amorphous silicon oxycarbide with 9% C and no H (modelled as Si42C10O64), reaction Si-C + HCl → Si-Cl + H-C of one molecule with one Si-C bond, at one 1.88 Å bond picked for a low product, with the attacked Si bonded to 3 O and 1 C, and the leaving C to 4 Si at angles of 108°, 110° and 128° to the bond by PBE0-D3(BJ) on r²SCAN+rVV10 geometries (remark: not checked against measurements; the glass is a bond-switching model) => initial-state energy (molecule next to the bond) referenced to the free gas and the bare glass -0.44 eV
rearranged form of amorphous Si3N4 with NH2 and NH, one impact of a neutral 50 eV Ar atom, incident at 75° from the normal, on a line that passes 0.93 Å from H 0.8 Å below the top and 1.55 Å from N 1.4 Å below the top, slab at 0 K, depths below the host's highest atom, negative above it by r²SCAN molecular dynamics (remark: one trajectory, not a mean; a learned potential made the glass) => instantaneous separation r between the projectile and its nearest neighbour at 0.8 fs 3.02 Å, instantaneous separation r between the projectile and its nearest neighbour at 5 fs 2.61 Å, instantaneous separation r between the projectile and its nearest neighbour at 9.2 fs 2.03 Å, instantaneous separation r between the projectile and its nearest neighbour at 13.4 fs 1.60 Å, instantaneous separation r between the projectile and its nearest neighbour at 17.8 fs 1.65 Å, instantaneous separation r between the projectile and its nearest neighbour at 18.6 fs 1.72 Å
cubic BeTe (111) surface (#216), one face of a slab cut with steps, 19.6 Å thick, lateral cell 8.01 by 8.01 Å, included angle 60°, Te lying 0.12 Å under that face's outermost atom by r2SCAN meta-GGA (remark: may depend on the slab's thickness) => q_Bader -1.54 e, nearest Te–Be separation 2.448 Å
amorphous In-Ga-Zn oxide (In:Ga:Zn = 1:2:1), O atom (of those within 4 Å) whose 1s level changes most at interstitial H (charge -1) by HSE06 on r²SCAN geometries (remark: such values missed their lab check; a learned potential made the glass; most sites include a lasting rearrangement of the glass; most sites probably have a lower form) => mean absolute ¹⁷O NQCC (C_Q) of 31 oxygen sites 4.19 MHz, ¹⁷O C_Q magnitude (min of 31 sites) 2.33 MHz, maximum magnitude of the ¹⁷O quadrupolar coupling constant C_Q over 31 sites 6.78 MHz, SD (1σ) of abs(C_Q) for ¹⁷O over 31 sites 1.16 MHz, absolute value of C_Q(¹⁷O), averaged over the 6 sites with 2 Ga + 1 Zn coordination 5.11 MHz, absolute value of C_Q(¹⁷O), averaged over the 4 sites with 1 In + 2 Ga coordination 4.41 MHz
cubic GaAs (#216), substitutional Ti on the Ga site at the As-core 30° Shockley partial, Burgers vector 1/6⟨112⟩, line along ⟨110⟩, glide plane (111), core structure: glide set, with its core atoms paired along the line, one defect per 16.0 Å of line by dielectric-dependent r²SCAN hybrid on r²SCAN geometries (remark: the same calculation in r2SCAN missed its lab check in Si; includes the potential of a charged line, which depends on the cell) => segregation energy from the bulk (charge state 0) to the dislocation core (charge state -2), Fermi level at mid-gap, sign chosen so that positive means attraction 0.55 eV
Os (P63/mmc), C migration by the interstitial mechanism by r²SCAN+rVV10 on rescaled r²SCAN geometries (remark: the same calculation in r2SCAN missed its lab check on diffusivities) => classical migration barrier in the [001] direction (no zero-point correction) 1.41 eV, ZPE-corrected migration barrier in the [001] direction (ZPE from r2SCAN) 1.40 eV
O-site N with added H close to the a-HfO2/a-InGa3Zn2O8 interface, within non-crystalline InGa3Zn2O8, 2.3 Å from interface no. 1 by HSE06 hybrid DFT (remark: one site in one model; the glass itself may hold the carrier; the passivant doesn't stay bonded at the defect; includes a wider rearrangement of the stack; its depth differs with its charge; this method missed its lab check) => defect level (+6/+5) above EV of a-InGa3Zn2O8 0.90 eV, defect level (+5/0) above EV of a-InGa3Zn2O8 1.96 eV
reaction CHCCCHCCHO* + O* → CHCCCHCCO* + OH* on the Ir(100) surface by RPBE//rev-vdW-DF2 (remark: close to its periodic image, so may depend on the cell's size) => activation energy relative to the separately adsorbed reactants 1.34 eV
reaction Ni(CH2CHCH2)(Cp)* → Ni(CH2CCH2)(Cp)* + H* on Si-terminated NiSi2(111) precovered with 5.2 H per nm², lateral cell area: 1.15 nm² by harmonic transition-state theory on RPBE//rev-vdW-DF2 (remark: the saddle is mainly another motion than the bond's breaking; may be too fast, as any rise to the separated fragments isn't counted) => 200 °C forward rate constant, log10(k/s⁻¹) 0.0, 300 °C forward rate constant, log10(k/s⁻¹) 2.3, 400 °C forward rate constant, log10(k/s⁻¹) 3.9, log10(reaction probability per collision from the gas) at 300 °C, site blocking by the layer ignored -15.2
Ru(0001) with a quarter monolayer of atomic oxygen adsorbed at hcp hollows in a (2×2) arrangement, Cl atom (bonded to Al, and to Ru of the surface; one of 2 alike) of intact adsorbed AlMeCl2, θ = 0.99 nm⁻² by RPBE ΔSCF on r²SCAN+rVV10 geometries (remark: its lab check passed, but had no case like this) => binding energy of the Cl 2p3/2 photoemission line (zero at the Fermi level, calibrated using one measured line) 198.85 eV
corundum (Al2O3), C replacing Al, M_tot = 1 μ_B at q = 0, M_tot = 0 μ_B at q = -1 by r2SCAN meta-GGA (remark: it has rearranged away from the named sites; from an extrapolated curve; such barriers missed their lab check, and real ones can be far lower) => classical hole capture barrier at charge -1 from the configuration coordinate diagram 0.47 eV
Cu (#225), ordered alloy formed by replacing 1 out of every 16 Cu atoms with In, neutral Cu15In cell of space group Im-3m, uniaxial tension along [110], other stress components relaxed by DFT (PBEsol) => true tensile stress at 10% strain 3.31 GPa
cubic BN, defect pair of C replacing B and a B-site vacancy, charge state -1, Cs symmetry by PBEsol at r²SCAN's lattice => length of the shortest C–N bond at the defect center 1.398 Å
GaN, defect pair of Mn replacing Ga and Sn replacing Ga, M_tot = 4 μ_B at q = +1, M_tot = 5 μ_B at q = 0 by HSE06 hybrid DFT (remark: from an extrapolated curve; such barriers missed their lab check, and real ones can be far lower) => classical hole capture barrier at charge 0 from the configuration coordinate diagram 0.15 eV
gas-phase dissociative ionization e⁻ + AlMe2(iPr-amd) → AlMe(iPr-amd) + CH3⁺ + 2 e⁻, iPr-amd: N,N'-diisopropylacetamidinato by ωB97M-V//ωB97X-D3(BJ) (remark: not checked against measurements) => reaction threshold energy from thermochemistry at 0 K 13.55 eV
HfO2(001) (monoclinic, aminated, 3.8 bridging NH2 + 3.8 bridging OH per nm²), O atom (bonded to H and C, and to Hf of the surface; accepting an H bond from N, donating an H bond to O) of intact adsorbed iPrOH, θ = 0.95 nm⁻² by r²SCAN+rVV10 (remark: the surface is metastable, as it has a lower form) => bonded O–H distance 0.99 Å, bonded O–C distance 1.44 Å, d(O–Hf_surf) 2.38 Å, accepted H-bond length (H···acceptor, N donor) 2.27 Å, H-to-acceptor separation in the H bond donated to oxygen 1.82 Å, vertical distance above the highest heavy atom of the adsorbate-free surface 0.7 Å
a-InGaZnO (In:Ga:Zn = 2:1:3), O atom (bonded to 1 In, 1 Ga and 2 Zn; 2.98 Å from the defect) at an O vacancy (charge +2; the missing O was bonded to 3 In and 1 Zn; nearest metals In at 2.2 Å, Zn at 2.4 Å, In at 2.4 Å, In at 2.5 Å and Zn at 2.8 Å) by r2SCAN meta-GGA (remark: not checked against measurements; a learned potential made the glass; without the cell's charged background, about 0.2 eV higher per unit of positive charge; with the core hole its sign may differ) => O 1s XPS binding energy shift (initial-state approximation) referenced to the mean of all O sites in the defect-free film 0.73 eV, defect-induced initial-state shift in the O 1s binding energy of the same atom 0.01 eV
acid-hydrolysis transition state for the Hf-O bond of Hf(OH)3-OHf(OH)3 (HfO2 cluster) with H3O⁺ in water, 4 further explicit waters, etchant at 1 mol/L, hydrolysis; at this point: Hf-O breaks by B3LYP-D4/C-PCM => d(Hf–O) for the bond to the leaving group 2.985 Å, absolute value of the imaginary frequency 105 cm^-1
4H-SiC (#186), defect pair of Be replacing Si and P replacing Si, 4H polytype, charge 0, spin 1/2, on the hexagonal site of Si and the quasi-cubic site of Si, about C1 symmetry, nucleus: Si with 4 C at 1.86 to 1.90 Å, 1.86 Å from the atom with the most spin, the 3rd highest in isotropic coupling's size of 3 such by HSE06 hybrid DFT (remark: the isotropic part lacks core polarization) => isotropic hyperfine constant a(²⁹Si) 25.3 MHz, ²⁹Si dipolar hyperfine coupling T (A∥ = a_iso + 2T) 0.50 MHz
clean (110) face of GaAs, reaction Mg (adatom) + Ga (top layer) → Mg (top layer) + Ga (adatom) (incorporation of an adatom), lateral cell area of 1.35 nm² by HSE06-D3(BJ)//r²SCAN+rVV10 (remark: not checked against measurements) => ΔE_inc (negative if favourable) -0.41 eV
gas-phase ligand exchange between ZnCl2 and SiH2I2 to form ZnClI and SiH2ClI by transition-state theory with Eckart tunneling on CCSD(T)//ωB97X-D3(BJ) (remark: not checked against measurements; its basis overbinds saddles with such heavy atoms, so the barrier is probably too low) => log10 k_HPL at 100 °C (k in cm³/molecule/s) -19.8, log10 k_HPL at 200 °C (k in cm³/molecule/s) -18.5, log10 k_HPL at 300 °C (k in cm³/molecule/s) -17.7, log10 k_HPL at 400 °C (k in cm³/molecule/s) -17.1
C2H2* on Al/Cu-terminated η2-CuAl(001), Miller indices in the b < c < a setting by detailed balance with unit sticking on r²SCAN+rVV10//rev-vdW-DF2 (remark: the same calculation in rev-vdW-DF2 missed its lab check on binding energies) => log10 k_des(200 °C) in s⁻¹ -4.9, log10 k_des(300 °C) in s⁻¹ -1.1, log10 k_des(400 °C) in s⁻¹ 1.5
one N atom on free-standing monolayer 1H-MoS2 with O in place of one S of the upper face by RPBE-D3(0) on r²SCAN+rVV10 geometries (remark: r2SCAN+rVV10 missed the one such barrier measured; partly strain, at r2SCAN+rVV10's lattice constant) => energy of the membrane-crossing transition state relative to the separated atom and sheet 0.42 eV, energy at the penetration saddle point, ½ N2 reference 5.45 eV, saddle-point energy for passage through the sheet, relative to the pristine-sheet adatom 1.85 eV
clean Si(001)-2×1, with its top two layers of Ge, band of the wag of AsH2 bonded to Ge (one mode per cell) at the reacting site after the step AsH3(g) → AsH2* + H* (at the two atoms of one dimer (bare Ge and bare Ge)), A_cell = 2.4 nm² by DFT (PBEsol) (remark: not checked against measurements; the product may have lower forms) => absolute IR intensity A per cell (E-field perpendicular to the surface) 2.2 km/mol
bulk InAs (F-43m) in which 3.12% of the arsenic sites are occupied by tin (impurity density 5.6×10²⁰ cm⁻³), neutral dopants in a periodic supercell, lattice constants fixed at the undoped r2SCAN+rVV10 values, without SOC by TASK on r²SCAN geometries (remark: the same calculation in HSE06 missed its lab check) => absorption-edge blueshift 0.197 eV
clean (100) surface of germanium with p(2×2) ordering of buckled dimers, C atom (bonded to 3 H and N; one of 6 alike) of intact adsorbed ZrCp(NMe2)3, θ = 0.78 nm⁻² by r²SCAN ΔSCF on r²SCAN+rVV10 geometries (remark: not checked against measurements) => XPS chemical shift of C 1s relative to carbon bonded to 3 H and N in gaseous cyclopentadienyl tris(dimethylamino)zirconium 0.01 eV, initial-state part of the C 1s shift (relative to C bonded to 3 H and N in gaseous ZrCp(NMe2)3) 1.99 eV, core-hole screening (final-state) term of the C 1s binding energy shift w.r.t. C with 3 H and one N neighbors in gas-phase CpZr(NMe2)3 -1.98 eV
oxygen interstitial close to the amorphous Hf0.5Zr0.5O2/amorphous SiO2 interface, on the a-Hf0.5Zr0.5O2 side, 5.8 Å from interface 2, bonds: 2 O at charge +2, 1 Hf and 2 Zr at charge -2 by HISS (remark: one site in one model; its depth differs with its charge; the same calculation in HSE06 missed its lab check) => defect level (+2/0) above EV of a-Hf0.5Zr0.5O2 1.65 eV
a-InGaZnO (In:Ga:Zn = 5:1:6), O atom (bonded to 1 In, 1 Ga and 1 Zn; 3.69 Å from the defect) at interstitial H (charge -1; as H on metal; nearest metals Zn at 1.6 Å, Zn at 1.7 Å, In at 3.1 Å, In at 3.4 Å and Zn at 3.4 Å) by r2SCAN meta-GGA (remark: such values missed their lab check; a learned potential made the glass; usually not the lowest form at this charge; includes a lasting rearrangement of the glass) => nuclear quadrupole coupling constant C_Q of ¹⁷O 4.27 MHz, electric-field-gradient (EFG) asymmetry η 0.70
hexagonal Ti3SiC2 (#194), Re_i migration by optB86b-vdW on r²SCAN geometries (remark: not checked against measurements) => migration energy in the (001) plane 1.29 eV, upper-bound activation energy for migration in three dimensions 8.30 eV, formation energy of the highest transition state for Re migration, referenced to bulk Re 3.22 eV
oxygen-vacancy–nitrogen complex near the interface of an amorphous HfO2 film on amorphous SiO2, within non-crystalline HfO2, 0.3 Å from interface no. 1 by TASK (remark: one site in one model; a metastable level in HSE06; the glass itself may hold the carrier; the same calculation in HSE06 missed its lab check) => defect level (+1/0) above EV of a-HfO2 0.89 eV, defect level (0/-1) above EV of a-HfO2 0.88 eV
interstitial H in amorphous In-Si-Zn oxide (In:Si:Zn = 3:1:2), mean over sites by r²SCAN + transition-state theory (remark: a learned potential made the glass; not checked against measurements) => log10 of the intersite proton jump rate in Hz at 100 °C, lowest-barrier hop between O sites, charge state +1 5.2, log10 of the intersite proton jump rate in Hz at 250 °C, lowest-barrier hop between O sites, charge state +1 7.5, log10 of the intersite proton jump rate in Hz at 400 °C, lowest-barrier hop between O sites, charge state +1 8.8
oxygen-doped wurtzite AlN (6.25% of the anion sites) with 2.08% compensating cation vacancies, (0001) film at -2% biaxial strain, Al47N45O3 cell, uniform polarization reversal through the layered hexagonal structure by DFT (PBEsol) (remark: not checked against measurements) => energy barrier for polarization reversal 523.3 meV per formula unit, energy of the polarization-reversed state with respect to the starting state, for a fixed dopant arrangement 0.0 meV per formula unit